With RPBE + harmonic transition-state theory on rescaled r²SCAN geometries and vibrations, we obtain for an excess oxygen atom in a-Ru$_{50}$Zr$_{50}$ (averaged over the simulated samples, no tunneling contribution) (remark: not checked against measurements; a most stable site has a host atom moved to another place, and a lower one may have been missed; for H in metallic glasses such barriers are mostly above the measured ones; a learned potential made the glass; may be off by several orders of magnitude) a log10 of the diffusivity in m²/s (25 °C) of -39.1, a log10 of the diffusivity in m²/s (100 °C) of -32.6 and a log10 of the diffusivity in m²/s (400 °C) of -21.1.
With r²SCAN + harmonic transition-state theory, we obtain for interstitial carbon (C$_\text{i}$) diffusion in titanium diboride (TiB$_{2}$) (#191) (transport along [001], the axis of lowest mobility) (remark: not checked against measurements; one hop wasn't confirmed by a DFT saddle, so a barrier may be higher; most of the impurity would be trapped at vacancies, so a measured diffusivity would be lower; reaching this path from the most stable site may cost more) a log10 of the diffusivity in m²/s (100 °C) of -14.6, a log10 of the diffusivity in m²/s (400 °C) of -10.8, a log10 of the diffusivity in m²/s (800 °C) of -9.1, an activation energy of diffusion (Arrhenius slope at 400 °C) of 0.63 eV and a log10 of the diffusion prefactor D0 in m²/s (400 °C) of -6.1.
With RPBE + harmonic transition-state theory on rescaled r²SCAN geometries and vibrations, we obtain for an excess carbon atom in a-Ta$_{50}$Si$_{20}$N$_{30}$ (averaged over the simulated samples, no tunneling contribution) (remark: not checked against measurements; a cell of the glass isn't fully settled; the settled glass's own saddles weren't calculated, which makes the barrier unsure; a most stable site has a host atom moved to another place, and a lower one may have been missed; for H in metallic glasses such barriers are mostly above the measured ones; a learned potential made the glass; may be off by several orders of magnitude) a log10 of the diffusivity in m²/s (25 °C) of -48.3, a log10 of the diffusivity in m²/s (100 °C) of -39.9 and a log10 of the diffusivity in m²/s (400 °C) of -25.0.
Calculations on interstitial bromine (Br$_\text{i}$) diffusion in pentatitanium trisilicide (Ti$_{5}$Si$_{3}$) (#193) (slowest diffusion direction, parallel to the (001) plane) with RPBE + harmonic transition-state theory on rescaled r²SCAN geometries and vibrations (remark: not checked against measurements; one saddle of the network is mostly a move of host atoms, with an assumed prefactor) yield a log10 of the diffusivity in m²/s (100 °C) of -88.1, a log10 of the diffusivity in m²/s (400 °C) of -51.1, a log10 of the diffusivity in m²/s (800 °C) of -33.9, an activation energy of diffusion (Arrhenius slope at 400 °C) of 6.15 eV and a log10 of the diffusion prefactor D0 in m²/s (400 °C) of -5.1.
Calculations on interstitial boron (B$_\text{i}$) diffusion in Nb$_{4}$N$_{3}$ (#139) (kick-out of N by B, fastest direction, within the (001) plane) with PBEsol + harmonic transition-state theory on rescaled r²SCAN geometries and vibrations (remark: not checked against measurements; a lower path may have been missed) yield a log10 of the diffusivity in m²/s (100 °C) of -68.9, a log10 of the diffusivity in m²/s (400 °C) of -40.5, a log10 of the diffusivity in m²/s (800 °C) of -27.3, an activation energy of diffusion (Arrhenius slope at 400 °C) of 4.72 eV and a log10 of the diffusion prefactor D0 in m²/s (400 °C) of -5.1.
Calculations on interstitial oxygen (O$_\text{i}$) diffusion in titanium silicon carbide (Ti$_{3}$SiC$_{2}$) (#194) (O on the C site with that C atom displaced, slowest direction, along [001]) with r²SCAN+rVV10 + harmonic transition-state theory on rescaled r²SCAN geometries and vibrations (remark: not checked against measurements; the lowest interstitial has a host atom off its site, which may take a high barrier to reach; most of the impurity would be trapped at vacancies, so a measured diffusivity would be lower; reaching this path from the most stable site may cost more) yield a log10 of the diffusivity in m²/s (100 °C) of -77.0, a log10 of the diffusivity in m²/s (400 °C) of -45.2, a log10 of the diffusivity in m²/s (800 °C) of -30.5, an activation energy of diffusion (Arrhenius slope at 400 °C) of 5.27 eV and a log10 of the diffusion prefactor D0 in m²/s (400 °C) of -5.7.
With r²SCAN+rVV10 + harmonic transition-state theory on rescaled r²SCAN geometries and vibrations, we obtain for C migration by the interstitial mechanism in Ni2Al3 (P-3m1) (in the fastest direction, within the (001) plane) (remark: not checked against measurements) a log10 of the diffusivity in m²/s (100 °C) of -13.6, a log10 of the diffusivity in m²/s (400 °C) of -10.6, a log10 of the diffusivity in m²/s (800 °C) of -9.3 and a log10 of the diffusion prefactor D0 in m²/s (400 °C) of -7.0.
With r²SCAN+rVV10 + harmonic transition-state theory on rescaled r²SCAN geometries and vibrations, we obtain for interstitial bromine (Br$_\text{i}$) diffusion in tantalum carbide (TaC) (#225) (stable configuration: substitutional Br on the C sublattice plus the ejected C atom) (remark: not checked against measurements; the small cell strains the interstitial, raising its energy; the small cell strains the saddle, raising its energy; a lower path may have been missed; most of the impurity would be trapped at vacancies, so a measured diffusivity would be lower) a log10 of the diffusivity in m²/s (100 °C) of -69.8, a log10 of the diffusivity in m²/s (400 °C) of -42.0, a log10 of the diffusivity in m²/s (800 °C) of -29.2, an activation energy of diffusion (Arrhenius slope at 400 °C) of 4.62 eV and a log10 of the diffusion prefactor D0 in m²/s (400 °C) of -7.5.
With PBEsol + harmonic transition-state theory on rescaled r²SCAN geometries and vibrations, we obtain for He migration by the interstitial mechanism in WN (Pm-3m) (remark: not checked against measurements; one saddle of the network is mostly a move of host atoms, with an assumed prefactor; a lower path may have been missed) a log10 of the diffusivity in m²/s (100 °C) of -75.9, a log10 of the diffusivity in m²/s (400 °C) of -44.6, a log10 of the diffusivity in m²/s (800 °C) of -30.0, an activation energy of diffusion (Arrhenius slope at 400 °C) of 5.21 eV and a log10 of the diffusion prefactor D0 in m²/s (400 °C) of -5.5.
With r²SCAN+rVV10 + harmonic transition-state theory on rescaled r²SCAN geometries and vibrations, we obtain for F migration by the interstitial mechanism in Os (P63/mmc) (in the slowest direction, within the (001) plane) (remark: not checked against measurements; most of the impurity would be trapped at vacancies, so a measured diffusivity would be lower; reaching this path from the most stable site may cost more) a log10 of the diffusivity in m²/s (100 °C) of -26.0, a log10 of the diffusivity in m²/s (400 °C) of -17.2, a log10 of the diffusivity in m²/s (800 °C) of -13.2, an activation energy of diffusion (Arrhenius slope at 400 °C) of 1.46 eV and a log10 of the diffusion prefactor D0 in m²/s (400 °C) of -6.3.
Calculations on P migration by the interstitial mechanism in Co (Fm-3m) (ferromagnetic) with PBEsol + harmonic transition-state theory on rescaled RPBE geometries and vibrations (remark: not checked against measurements; most of the impurity would be trapped at vacancies, so a measured diffusivity would be lower) yield a log10 of the diffusivity in m²/s (100 °C) of -20.6, a log10 of the diffusivity in m²/s (400 °C) of -14.3, a log10 of the diffusivity in m²/s (800 °C) of -11.3, an activation energy of diffusion (Arrhenius slope at 400 °C) of 1.06 eV and a log10 of the diffusion prefactor D0 in m²/s (400 °C) of -6.4.
Calculations on interstitial bromine (Br$_\text{i}$) diffusion in hafnium nitride (HfN) (#225) (stable configuration: substitutional Br on the N sublattice plus the ejected N atom) with PBEsol + harmonic transition-state theory on rescaled r²SCAN geometries and vibrations (remark: not checked against measurements; the small cell strains the interstitial, raising its energy; the small cell strains the saddle, raising its energy; most of the impurity would be trapped at vacancies, so a measured diffusivity would be lower) yield a log10 of the diffusivity in m²/s (100 °C) of -42.9, a log10 of the diffusivity in m²/s (400 °C) of -27.0, a log10 of the diffusivity in m²/s (800 °C) of -19.6, an activation energy of diffusion (Arrhenius slope at 400 °C) of 2.64 eV and a log10 of the diffusion prefactor D0 in m²/s (400 °C) of -7.2.
With RPBE + harmonic transition-state theory on rescaled r²SCAN geometries and vibrations, we obtain for interstitial chlorine (Cl$_\text{i}$) diffusion in trinickel silicide (Ni$_{3}$Si) (#221) (remark: not checked against measurements; the small cell strains the interstitial, raising its energy; the small cell strains the saddle, raising its energy; most of the impurity would be trapped at vacancies, so a measured diffusivity would be lower; reaching this path from the most stable site may cost more) a log10 of the diffusivity in m²/s (100 °C) of -8.9, a log10 of the diffusivity in m²/s (400 °C) of -8.3, a log10 of the diffusivity in m²/s (800 °C) of -8.0, an activation energy of diffusion (Arrhenius slope at 400 °C) of 0.10 eV and a log10 of the diffusion prefactor D0 in m²/s (400 °C) of -7.5.
With r²SCAN + harmonic transition-state theory, we obtain for an excess chlorine atom in a-Ta$_{4}$N$_{5}$ (averaged over the simulated samples, no tunneling contribution) (remark: not checked against measurements; a most stable site has a host atom moved to another place, and a lower one may have been missed; an unconverged hop may be higher; leaves out a cell with no converged saddle; for H in metallic glasses such barriers are mostly above the measured ones; a learned potential made the glass; may be off by several orders of magnitude) a log10 of the diffusivity in m²/s (25 °C) of -77.2, a log10 of the diffusivity in m²/s (100 °C) of -63.1 and a log10 of the diffusivity in m²/s (400 °C) of -38.0.
With r²SCAN + harmonic transition-state theory, we obtain for interstitial nitrogen (N$_\text{i}$) diffusion in iridium oxide (IrO$_{2}$) (#136) (stable configuration: substitutional N on the O sublattice plus the ejected O atom) (remark: not checked against measurements; most of the impurity would be trapped at vacancies, so a measured diffusivity would be lower) a log10 of the diffusivity in m²/s (100 °C) of -37.9, a log10 of the diffusivity in m²/s (400 °C) of -23.6, a log10 of the diffusivity in m²/s (800 °C) of -17.0, an activation energy of diffusion (Arrhenius slope at 400 °C) of 2.37 eV and a log10 of the diffusion prefactor D0 in m²/s (400 °C) of -5.9.
Calculations on interstitial helium (He$_\text{i}$) diffusion in titanium disilicide (TiSi$_{2}$) (#63) (fastest direction: [001]) with r²SCAN + harmonic transition-state theory (remark: not checked against measurements; the barrier within one plane is at rougher settings; most of the impurity would be trapped at vacancies, so a measured diffusivity would be lower; reaching this path from the most stable site may cost more) yield a log10 of the diffusivity in m²/s (100 °C) of -17.0, a log10 of the diffusivity in m²/s (400 °C) of -12.1, a log10 of the diffusivity in m²/s (800 °C) of -9.9, an activation energy of diffusion (Arrhenius slope at 400 °C) of 0.81 eV and a log10 of the diffusion prefactor D0 in m²/s (400 °C) of -6.1.